Task: estimate the Boltzmann equation in PET-MAD, on a structure that the potential relaxed and DFT didn't result for rhombohedral Sc3InO6 (scandium indium oxide) (No. 146) (temperature: 300).
Answer: wave-like tunneling fraction of κ_L at 300 K from the Boltzmann transport equation with a machine learning potential 4.16 %, τ_4ph⁻¹/τ_tot⁻¹ for heat-carrying phonons at T = 300 K (machine-learned potential, Boltzmann equation) 3.1 %, MLIP-BTE mean free path Λ_50 at 50% thermal conductivity accumulation at 300 K 62.3 nm, κ_L along a at 300 K (MLIP, BTE) 9.91 W/m·K, κ_L along b at 300 K (BTE, MLIP) 9.91 W/m·K and lattice thermal conductivity along the c axis at 300 K (BTE, MLIP) 10.36 W/m·K

Task: estimate the r2SCAN+U+rVV10 result for monoclinic NaTi2BrCl8 (No. 4).
Answer: total magnetic moment per atom 0.00 Bohr magnetons per atom

Task: estimate the r2SCAN+rVV10 result for KPo4Te3 (Pm-3m).
Answer: formation energy per atom -0.23 eV atom⁻¹

Q: What does DFT (r2SCAN) give for the orthorhombic Mg-Rh-In compound MgRhIn (011) surface (No. 43)?
A: The surface energy per unit area is 1.03 J/m^2.